Formula	Symmetry	Case	Theory	Remark	Result
Pb11Si	P1, No. 1	-	rev-vdW-DF2	doubtful	density of states within about 0.4 eV of the Fermi level 0.438 states/eV per atom
AuBiIn2	F-43m, No. 216	with the lattice vectors of Li2AuBi	PBE	-	mean distance to the nearest neighbour 2.944 Å; mean distance from the In site to its 8 nearest neighbours 2.944 Å
TiGeSi2O8	Immm	-	AM05	doubtful: it includes the strain energy of another functional's geometry	formation energy -2.46 eV/atom
potarite (HgPd)	-	-	PBEsol	-	density of states within about 0.2 eV of the Fermi level 0.257 states/eV per atom; mean Fermi velocity 9.859 10⁵ m/s; Drude plasma energy (mean over directions) 6.622 eV; Drude plasma energy (in the basal plane) 5.870 eV; Drude plasma energy (along c) 7.913 eV; resistivity times mean free path, ρλ (mean over directions) 12.29 10⁻¹⁶ Ω m²
Mn2GeMoO7	Cm	-1% biaxial strain in the (001) plane	PBEsol	-	volume 12.7 Å³/atom
C2HfTi	P4/mmm, No. 123	-	PET-MAD-S 1.6 (machine-learned potential)	-	lowest optical phonon at the zone centre (negative if imaginary) 204.7 cm⁻¹
β-HV2	C2/m, No. 12	-	PBE	-	volume 9.7 Å³/atom
AsCa3NbO7	I4mm, No. 107	-	PBE+D3(BJ)	-	density 4.097 g/cm³; mean distance to the nearest neighbour 2.046 Å; lattice constant a 3.986 Å; lattice constant c 20.41 Å; mean distance from the Nb site to its 6 nearest neighbours 1.991 Å
F3LiNa2	P-3m1, No. 164	-	PBE	-	lattice constant a 3.171 Å; lattice constant c 7.847 Å; density 2.671 g/cm³; mean distance to the nearest neighbour 2.227 Å; shortest distance from F to its first shell of neighbours 2.151 Å; longest distance from F to its first shell of neighbours 2.303 Å
Li2NiO7V2	P21, No. 4	-	r2SCAN	-	magnetic moment 0.17 μB/atom
BiS3Sb	-	freestanding sheet, with the lattice vectors of BiSbSe3	PBE	-	mean distance to the nearest neighbour 2.786 Å; height between the outermost atoms 6.330 Å; mean distance from the S site to its first shell of neighbours 2.866 Å
α-SnCN2H5I3	Amm2	-1.5% uniaxial strain along [010]	PBEsol+D3(BJ)	-	electron effective mass 0.25 m_e